transition-state theory on ωB97M-V//r²SCAN+rVV10 predicts that tetrakis(dimethylamido)hafnium adsorbed on a full inhibitor layer of aniline (bound by aniline → aniline*; 0.9 per nm²) on amorphous Al2O3 surface with 7.2 F atoms per nm² (1.11 nm² cell, gas at 10 Pa) (remark: not checked against measurements; one patch of a glass that a learned potential made; the slab has a lower form; with estimated vibrations) has a log10 of the equilibrium fractional coverage of the molecular (non-dissociated) precursor state at 250 °C, ignoring its reactions of -0.7. transition-state theory on rev-vdW-DF2//r²SCAN+rVV10 gives MoCl5 adsorbed on aminated m-HfO2(001) slab carrying bridge-bonded NH2 (3.8 nm⁻²) and bridge-bonded OH (3.8 nm⁻²) (1.06 nm² cell, gas at 10 Pa) (remark: not checked against measurements; the adsorbed molecule has a nearly broken bond; the slab has a lower form) a log10 of the equilibrium fractional coverage of the molecular (non-dissociated) precursor state at 250 °C, ignoring its reactions of -0.8. r²SCAN+rVV10 predicts that H2 adsorbed on a full inhibitor layer of (diethylamino)trimethylsilane (bound by SiMe3(NEt2) → C4H10N* + SiC3H9*; 1.3 per nm²) on clean (110) facet of Mo (1.54 nm² cell) has a closest approach of the molecule's H to any surface Mo atom of 1.87 Å, a Δd/d0 of the molecule's most elongated H-H bond upon adsorption of 15 % and a net Bader charge on the adsorbed molecule of -0.14 e. transition-state theory on rev-vdW-DF2//r²SCAN+rVV10 gives the reaction NiCp2 → Ni(C5H5)* + C5H5* (NiCp2 = bis(cyclopentadienyl)nickel) on clean TiN(100) (1.16 nm² cell, gas at 10 Pa) (remark: this method missed its lab check on sticking probabilities; from a constrained structure, not a true saddle; the adsorbed molecule has a nearly broken bond; with estimated vibrations) a log10(r_net / s⁻¹) per site at 150 °C, competing reactions neglected of 4.3, a log10(r_net / s⁻¹) per site at 250 °C, competing reactions neglected of 4.2, a log10(r_net / s⁻¹) per site at 350 °C, competing reactions neglected of 4.2 and a log10(r_net / s⁻¹) per site at 450 °C, competing reactions neglected of 4.2. optB88-vdW//r²SCAN+rVV10 predicts that the reaction Ru(EtCp)2 → C14H17Ru* + H* (by C-H scission; Ru(EtCp)2 = bis(ethylcyclopentadienyl)ruthenium) at a full inhibitor layer of (tert-butyl)(dimethylamino)dimethylsilane (bound by SiMe2(tBu)(NMe2) → SiC8H20N* + ½ H2; 1.9 per nm²), less one molecule per cell, on clean (0001) facet of Ru (1.57 nm² cell) (remark: not checked against measurements; an unconfirmed saddle; the inhibitors move aside, over an unknown barrier) has an apparent barrier (transition state vs. separated reactants) of -1.14 eV, a reaction barrier from the adsorbed state of 0.38 eV and a shift of the transition-state energy by the inhibitor, inhibited less uninhibited surface, each at its best site of 0.53 eV. transition-state theory on rev-vdW-DF2//r²SCAN+rVV10 gives the reaction O-[C3H9Si]* + Si(OH)(OtBu)3 → O-Si(OtBu)3* + [C3H9Si]OH (Si(OH)(OtBu)3 = tris(tert-butoxy)(hydroxy)silane) at a full inhibitor layer of (dimethylamino)trimethylsilane (bound by SiMe3(NMe2) + H* → SiC3H9* + C2H7N; 2.8 per nm²), less one molecule per cell, on a-SiO2 slab with 4.1 surface OH per nm² (1.45 nm² cell, gas at 10 Pa) (remark: not checked against measurements; a higher saddle may lie on the way; one patch of a glass that a learned potential made; the slab has a lower form; with estimated vibrations) a common logarithm of the forward reaction rate coefficient (per second, from the adsorbed state) at 250 °C of -20.9. transition-state theory on r²SCAN+rVV10 predicts that the reaction Mo(C6H6)2 → Mo(C6H6)* + C6H6 on Mo native oxide, modeled as a-MoO3 with 4.1 OH/nm² (1.46 nm² cell, gas at 10 Pa) (remark: this method missed its lab check on sticking probabilities; a higher saddle may lie on the way; a lower path may exist; a structure isn't fully relaxed; from a constrained structure, not a true saddle; its electronic state is in doubt; one patch of a glass that a learned potential made; other bonds change too; the path was followed in a higher electronic state; with estimated vibrations) has a log10(r_net / s⁻¹) per site at 150 °C, competing reactions neglected of 0.3, a log10(r_net / s⁻¹) per site at 250 °C, competing reactions neglected of 3.0, a log10(r_net / s⁻¹) per site at 350 °C, competing reactions neglected of 4.1 and a log10(r_net / s⁻¹) per site at 450 °C, competing reactions neglected of 4.1. transition-state theory on r²SCAN+rVV10 predicts that the reaction Si-H* + Ru(tmm)(CO)3 → Si-Ru(CO)3(tmm·H)* (Ru(tmm)(CO)3 = tricarbonyl(trimethylenemethane)ruthenium) on Si(100)-(2×1), with one H on each dimer atom (1.18 nm² cell, gas at 10 Pa) (remark: this method missed its lab check on sticking probabilities; from a constrained structure, not a true saddle; with estimated vibrations) has a log10(r_net / s⁻¹) per site at 350 °C, competing reactions neglected of -8.9 and a log10(r_net / s⁻¹) per site at 450 °C, competing reactions neglected of -7.5.